Calculated properties

amorphous Ga-Zn mixed oxide with a molar Ga-to-Zn ratio of 5:1, Ga atom (neighbours O at 1.84, 1.84 and 1.94 Å; nearest metal Ga at 3.01 Å; 1.75 Å from the defect) with the most spin in its sphere at an O vacancy (charge +1; the missing O was bonded to 3 Ga; nearest metals Ga at 1.8 Å, Ga at 1.9 Å, Ga at 2.9 Å, Zn at 3.7 Å and Ga at 3.7 Å)
functional: r2SCAN
remark: not checked against measurements; a learned potential made the glass; this method's Ga and In couplings were 30 to 70% too small in two measured radicals; the isotropic part lacks core polarization; this form is never the stable one in HSE06
isotropic ⁶⁹Ga hyperfine coupling: 3092 MHz
principal ⁶⁹Ga hyperfine value (smallest in size): 3016 MHz
principal ⁶⁹Ga hyperfine value (middle in size): 3017 MHz
principal ⁶⁹Ga hyperfine value (largest in size): 3243 MHz

B2H6 adsorbed on fluorinated monoclinic HfO2(001), with 7.6 bridging F per nm², coverage 0.95 per nm², intact
functional: r²SCAN+rVV10
remark: one of several forms of this termination; the surface is metastable, as it has a lower form; at best metastable, as a reacted form is lower in r2SCAN+rVV10
shortest bond from adsorbate H to surface Hf: 2.25 Å
largest change in B-H bond length on adsorption: 0.020 Å

clean Si0.75Ge0.25(001)-2×1, band of the wag of SiH2 bonded to Si (mixed with the wag of H bonded to two Si; one mode per cell) at the reacting site after the step Si2H6(g) → Si2H5* + H* (at the two atoms of one dimer (bare Si and bare Si)), 2.4 nm² cell
functional: r²SCAN+rVV10
remark: the product may have lower forms
harmonic wavenumber: 805 cm-1
harmonic wavenumber with D in place of H: 593 cm-1

a-Si3N4 with 4.3 NH2/nm² and 4.3 NH/nm², MoCl5 adsorbed on a full inhibitor layer of benzenethiol (bound by PhSH + NH2* → C6H5S* + NH3; 3.4 per nm²), less one molecule per cell,, 1.16 nm² cell
functional: transition-state theory on HSE06-D3(BJ)//r²SCAN+rVV10
remark: not checked against measurements; one patch of a glass that a learned potential made; the slab has a lower form; with estimated vibrations
Arrhenius activation energy of molecular desorption (400 °C): 1.40 eV
log10 of the rate constant of molecular desorption in s⁻¹ (250 °C): 5.5
log10 of the rate constant of molecular desorption in s⁻¹ (400 °C): 8.6
log10 of the rate constant of molecular desorption in s⁻¹ (550 °C): 10.5

N/Ti-terminated TiN(100) with adsorbed Ti(NH3)Br2
functional: rev-vdW-DF2
shortest bond from adsorbate Ti to surface N: 1.94 Å
shortest bond from adsorbate Ti to surface Ti: 2.76 Å
shortest bond from adsorbate Br to surface Ti: 2.78 Å
Ti-Br bond length within the adsorbate: 2.50 Å
Ti-N bond length within the adsorbate: 2.26 Å
longest N-H bond length within the adsorbate: 1.03 Å

single gas-phase pair of neutral Mg and Ru atoms, lowest electronic state found, relative to the separate atoms
functional: scalar-relativistic PBE0
remark: not checked against measurements
interaction energy (1.1 Å apart): 57.92 eV
interaction energy (1.2 Å apart): 37.15 eV
interaction energy (1.3 Å apart): 24.30 eV
interaction energy (1.4 Å apart): 15.93 eV
interaction energy (1.5 Å apart): 10.27 eV
interaction energy (1.6 Å apart): 6.566 eV

(0001) surface of AlN, three quarters of its topmost aluminum atoms capped by NH2 and the remainder by NH3, following adsorption of 8.0 HF per square nanometer, 1.00 nm² cell
functional: r²SCAN+rVV10
remark: the polar slab has an unscreened field
mean Bader charge before the modification (lifted surface N bonded to 1 H of the added atoms): -1.51 e
mean Bader charge after the modification (lifted surface N bonded to 1 H of the added atoms): -1.14 e

a free-standing (112) film of 6 cation layers cut from anatase (I41/amd) TiO2, with 3 H2O taken up on each face per 29 Å² cell
functional: PBEsol on r²SCAN+rVV10 geometries
remark: not checked against measurements; some molecules are loosely bound and turn easily; sensitive to the arrangement of H
magnitude of the difference between its faces' vacuum levels: 0.01 eV

aqueous cleavage of the As-O bond of As(OH)2-OAs(OH)2 (a cluster model of the native oxide of a III-V compound of As) by acid hydrolysis with H3O⁺, 3 further explicit waters, etchant at 1 mol/L, associative path
functional: ωB97M-V/C-PCM//B3LYP-D4
remark: this method missed its lab check; probably too high, as the hydronium must stay beside the bond
Gibbs energy barrier at 25 °C (largest rise from the reactants or any minimum reached first): 82.7 kJ/mol
log10 of the Eyring rate per bond in s⁻¹ (25 °C, 1 mol/L of etchant): -1.7

a free-standing (10-10) film of 6 cation layers cut from wurtzite (P63mc) ZnO, 2×1 cell, with 1 × (O added as a peroxide) on each face per 34 Å² cell
functional: r²SCAN+rVV10
remark: not checked against measurements
change from the bulk in the spacing between cation layers 1 and 2 (counted from the surface, mean of both faces): -0.7 %
change from the bulk in the spacing between cation layers 2 and 3 (counted from the surface, mean of both faces): -0.2 %
change from the bulk in the spacing between cation layers 3 and 4 (counted from the surface, mean of both faces): 0.0 %

6-atom aluminum cluster on an unsupported MoS2 monolayer with one out of 16 upper-layer S atoms missing, lowest form found, unreacted with the surface
functional: HSE06+D3(BJ)//r²SCAN+rVV10
remark: the same calculation in r2SCAN+rVV10 missed its lab check; each separated part has a vacancy of its own
binding energy per atom against isolated adatoms (positive if bound): -0.43 eV
energy to split into adsorbed clusters of 4 and 2 atoms: -1.80 eV

hexagonal lanthanum oxide, Ag in an interstitial position
functional: r²SCAN with HSE06 band edges
remark: a lower state may be missing
zero phonon line (hole capture at charge -1): 3.63 eV
relaxation energy (hole capture at charge -1): 0.95 eV
mean phonon energy (hole capture at charge -1): 46 meV
classical barrier to nonradiative capture (hole capture at charge -1): 1.90 eV
emission width at 300 K (hole capture at charge -1): 0.58 eV

monoclinic zirconia, complex formed by a Nb atom occupying a Zr lattice site and H in an interstitial position, charge 0, C1 symmetry, local vibrational mode: the highest of 3, mainly a stretch of Nb-H
functional: r2SCAN
harmonic wavenumber: 1903 cm-1
harmonic wavenumber (D in place of the defect's H): 1356 cm-1

Si replacing Ni at the Σ9 (221) symmetric tilt boundary about [1-10] in CsCl-type NiAl, one solute atom per 0.74 nm²
functional: PBEsol
remark: not checked against measurements; the cut leaves faces that lie above the crystal's plain ones
Rice-Wang change in the work of separation per solute atom (negative if embrittling) (solute left where the cleavage finds it): -1.06 eV

α-quartz SiO2 (P3221), interstitial Fe, charge +1, spin 3/2, about C2 symmetry, nucleus: O with 2 Si at 1.65 Å and 1 Fe at 2.11 Å, 2.11 Å from the atom with the most spin, mean of 2 alike
functional: r²SCAN on HSE06 geometries
remark: in a test radical the isotropic part was over 25% off the all-electron value
isotropic ¹⁷O hyperfine coupling a: -6.96 MHz
axial ¹⁷O hyperfine coupling b (A∥ = a + 2b): -1.31 MHz

δ-ZnCl2 (100) slab, reaction Zn(OCH3)* + Cl* → Zn vacancy + ZnCl(OCH3)(g) at a top Zn atom (originally bonded to 4 Cl), 1.82 nm² cell
functional: r²SCAN+rVV10
remark: not checked against measurements
desorption energy of the etch product: 3.05 eV

the gas-phase dissociative ionization e⁻ + OsOCl → OsO⁺ + Cl + 2 e⁻
functional: B2GP-PLYP-D3(BJ)//ωB97X-D3(BJ)
remark: not checked against measurements; a ground state's spin is unsure
thermochemical threshold energy at 0 K: 13.60 eV

gaseous MoOCl(NEtMe), name: chloro(ethylmethylamido)oxomolybdenum
functional: B2GP-PLYP-D3(BJ)//ωB97X-D3(BJ)
remark: not checked against measurements
anion vertical detachment energy: 1.31 eV

gas-phase EI fragmentation pathway TaH2 + e⁻ → TaH + H⁺ + 2e⁻
functional: r²SCAN-D4//ωB97X-D3(BJ)
remark: not checked against measurements; a ground state's spin is unsure
thermochemical threshold energy at 0 K: 16.51 eV

the gas-phase reaction Ir(thd)(chd) + NH3 → Ir(NH2)(chd) + Hthd, chd: 1,3-cyclohexadiene, thd: 2,2,6,6-tetramethyl-3,5-heptanedionato
functional: ωB97M-V//PBE0-D3(BJ)
remark: not checked against measurements
reaction enthalpy at 298 K: 106.1 kJ/mol
Gibbs energy of reaction at 298 K and 1 bar: 91 kJ/mol
Gibbs energy of reaction at 500 K and 1 bar: 79 kJ/mol
Gibbs energy of reaction at 700 K and 1 bar: 67 kJ/mol

the reaction Al(CH3)I2* → Al(CH3)I* + I* on Al-terminated Al3Ta(110)
functional: rev-vdW-DF2
remark: this method puts whole depositions too far uphill
reaction energy (each species adsorbed separately): 0.26 eV

gaseous SnMe(NMe2), name: (dimethylamido)(methyl)tin
functional: ωB97M-V//ωB97X-D3(BJ)
change in the cation's energy on relaxing from the neutral's geometry: -0.54 eV
change in the anion's energy on relaxing from the neutral's geometry: -0.15 eV

gas-phase reaction VCl2 → VCl + Cl
functional: ωB97M(2)//PBE0-D3(BJ)
bond dissociation enthalpy at 298 K: 469.9 kJ/mol

delta-Pd2Al3, (0001) top surface, current along [11-20], single crystal with fully diffuse surfaces
functional: r²SCAN + a Boltzmann size-effect model
remark: not checked against measurements; its bulk resistivity comes from a calculation that missed its lab check
square-wire resistivity at 295 K (5 nm wide): 30.0 μΩ cm
square-wire resistivity at 295 K (10 nm wide): 17.9 μΩ cm
square-wire resistivity at 295 K (20 nm wide): 11.7 μΩ cm